First-principles data

* Dy2Ni3Si5 (space group No. 72): r²SCAN bulk modulus 146 GPa
* ErNiSi3 (space group No. 65): r²SCAN bulk modulus 133 GPa
* ordered MgTe0.8S0.2 (space group No. 119): r2SCAN+rVV10 bulk modulus 42 GPa
* LiGe2Te3 (space group No. 62): r2SCAN+rVV10 bulk modulus 29 GPa
* NbPd2 (space group Immm): r²SCAN bulk modulus 211 GPa
* wurtzite-derived Zn3WN4: r2SCAN+rVV10 bulk modulus 166 GPa
* FeAl8Si7O28 (space group No. 1): r²SCAN bulk modulus 136 GPa
* Ti5Re24 (space group I-43m): r²SCAN bulk modulus 330 GPa
* V2Pd5Pt5 (space group No. 12): r2SCAN+rVV10 bulk modulus 226 GPa
* ZnZrN2 (space group No. 141): r2SCAN+rVV10 bulk modulus 188 GPa
* Fe2WO6 (space group Pbcn): r2SCAN+U bulk modulus 206 GPa
* La5Si3 (space group No. 140): r²SCAN bulk modulus 54 GPa
* TlSmF4 (space group No. 62): r²SCAN bulk modulus 62 GPa
* Zr4AgN2 (space group No. 63): r²SCAN bulk modulus 173 GPa
* Fe5Pt (space group No. 65): r²SCAN bulk modulus 196 GPa
* SrIr (space group No. 63): r2SCAN+rVV10 bulk modulus 66 GPa
* NaTl3Se4 (space group No. 13): r2SCAN+rVV10 bulk modulus 40 GPa
* ThFe2Co3 (space group Cmmm): r²SCAN bulk modulus 138 GPa
* LiEu2Zn (space group P4/mmm): r2SCAN+rVV10 bulk modulus 23 GPa
* PrAlGe2 (space group No. 164): r²SCAN bulk modulus 74 GPa
* SrSn3 (space group R-3m): r2SCAN+rVV10 bulk modulus 38 GPa
* Cu2MgSiTe3S (space group No. 8): r2SCAN+rVV10 bulk modulus 60 GPa
* Sr4BiO7 (space group No. 4): r2SCAN+rVV10 bulk modulus 90 GPa
* SrCaMgWO6 (space group Pc): r²SCAN bulk modulus 145 GPa